- bare, unpassivated amorphous HfO2, surface O atom (bonded to H and 2 Hf; 0.5 Å below the adsorbate-free surface's top heavy atom) beside reacted HCl (split into Cl (on Hf) and H (on O)), at a coverage of 0.84/nm²: r²SCAN ΔSCF on r²SCAN+rVV10 geometries (remark: its lab check passed, but had no case like this; one small patch, and a learned potential made the glass; other products may be lower) O 1s binding energy (referenced to the vacuum level of the adsorbate-free surface, calibrated to one measured line) 537.23 eV, XPS chemical shift of O 1s from the substrate component 1.63 eV, initial-state contribution to the O 1s core-level shift relative to the substrate peak 0.51 eV, screening component of the substrate-referenced oxygen 1s binding-energy shift 1.12 eV
- α-cristobalite SiO2(101) with 4.9 single silanols per nm², surface O atom (bonded to H and Si, and to Fe of the adsorbate; level with the adsorbate-free surface's top heavy atom) beside the adsorbed product of the step O-Fe(C5H5)* + HCOOH → O-Fe(O2CH)* + CpH (earlier: FeCp2 binds at O-H and loses Cp as CpH), coverage 0.61 per nm²: PBEsol ΔSCF on r²SCAN+rVV10 geometries (remark: its lab check passed, but had no case like this; the product may have lower forms; less sure, as electrons probably drifted into a level that the hole pulls down) O 1s binding energy (referenced to the vacuum level of the adsorbate-free surface, calibrated to one measured line) 539.41 eV, XPS chemical shift of O 1s from the substrate component 1.47 eV
- bare hexagonal La2O3(0001), O atom (bonded to H and C, and to 2 La of the surface) of intact adsorbed HCOOH, coverage 0.83 per nm²: r²SCAN ΔSCF on r²SCAN+rVV10 geometries (remark: its lab check passed, but had no case like this; at best metastable, as a reacted form is lower; a bond of the surface opens; a little less sure, as it converged slowly) O 1s binding energy (referenced to the vacuum level of the adsorbate-free surface, calibrated to one measured line) 537.00 eV